Simulation summary

BC<sub>2</sub>N in #17 by MACE-MPA-0 (machine-learned potential) => formation energy -0.20 eV per atom